We ran ωB97M-V//ωB97X-D3(BJ) on the gas-phase insertion RhH(CO)4 + SiCl2 → Rh(SiHCl2)(CO)4 (remark: this method missed its lab check on transition metals' reaction enthalpies) and found that its Δ_rH(298 K) is -185.7 kJ/mol, its reaction Gibbs free energy (T = 100 °C, p = 1 bar) is -119.2 kJ/mol, its reaction Gibbs free energy (T = 200 °C, p = 1 bar) is -100.5 kJ/mol, its reaction Gibbs free energy (T = 300 °C, p = 1 bar) is -81.8 kJ/mol and its reaction Gibbs free energy (T = 400 °C, p = 1 bar) is -63.2 kJ/mol.